According to RPBE//rev-vdW-DF2, the reaction 1/2 RuSi(s) + SiHCl3(g) → 1/4 Ru2Si3(s) + 3/4 SiCl4(g) + 1/2 H2(g) (remark: not checked against measurements) has a reaction energy (electronic) of -0.06 eV, a Gibbs free energy change at 200 °C for gaseous reactants and products each at 1 bar of -0.13 eV, a Gibbs free energy change at 300 °C for gaseous reactants and products each at 1 bar of -0.13 eV and a Gibbs free energy change at 400 °C for gaseous reactants and products each at 1 bar of -0.14 eV.

According to rev-vdW-DF2, *BH2 → *BH + *H over Mo(321) (remark: this method missed its lab check) has an energy barrier for the surface reaction from the adsorbed initial state of 0.36 eV.

According to RPBE-D3//r²SCAN+rVV10, ZrCl4 adsorbate on a hydroxylated Y2O3(111) surface (bixbyite structure) with a bridging OH coverage of 3.1 per nm² (coverage 0.52 per nm², intact) (remark: not checked against measurements; at best metastable, as a reacted form is lower in r2SCAN+rVV10; a bond of the surface opens) has an Ead (negative values indicate attraction to the surface) of -2.76 eV.

According to rev-vdW-DF2, the reaction Ta(NH3)I5* → Ta(NH3)I4* + I* on N-terminated ε-TaN(10-11) (remark: this method missed its lab check) has an energy barrier for the surface reaction from the adsorbed initial state of 0.04 eV.

According to HSE06-D3(BJ)//r²SCAN+rVV10, the reaction GeH2(g) → GeH2* (addition to dangling bonds; the Ge atom bridges the two sites) at the two atoms of one dimer (bare Si and bare Si) on otherwise hydrogen-covered silicon (001)-(2×1) surface (2.36 nm² cell) (remark: not checked against measurements; one of the step's bonds has already formed) has an adsorption energy before reaction, E(adsorbed) − E(separated) of -2.09 eV.

According to r²SCAN, Sb on Si's site in β-Si3N4 [P63/m] (net spin 1 μB at charge -2 and 0 μB at charge -3) (remark: it has rearranged away from the named sites; one vibration describes it poorly; such barriers missed their lab check, and real ones can be far lower) has a classical barrier for electron capture at charge state -2 (configuration-coordinate diagram) of 0.23 eV, an electron capture barrier from Marcus theory (initial charge state -2) of 0.16 eV and an Eb (Marcus), hole capture, q = -3 of 2.10 eV.

At the harmonic transition-state theory on rev-vdW-DF2 level, Al(C5H5)(N(CH3)2)2* decomposition to Al(N(CH3)2)2* and C5H5* on the Al/Ir-terminated IrAl(110) slab (remark: this method missed its lab check on barriers; the barrier may be too low, as DFT didn't follow the whole path) shows a log10 of the rate constant of the forward reaction in s⁻¹ at 200 °C of 8.0, a log10 of the rate constant of the forward reaction in s⁻¹ at 300 °C of 9.0, a log10 of the rate constant of the forward reaction in s⁻¹ at 400 °C of 9.7, a 300 °C reverse rate constant per site at unit coverages, log10(k/s⁻¹) of 5.0 and a log10 of the reactive uptake coefficient per gas-surface collision at T = 300 °C of 0.0.

At the HSE06 level, a zinc–zinc defect pair (Zn_Ga–Zn_Ga) in InGaZnO4 [P2/m, no. 10] (Ga and Zn ordered in rows, charge 0, spin 1, about C2h symmetry, nucleus: O with 1 Ga at 1.88 Å and 3 Zn at 1.95 to 2.20 Å, 2.8 Å from the atom with the most spin, mean of 4 alike) shows a p-projected spin magnetization within the atom's PAW sphere of 0.028 electrons.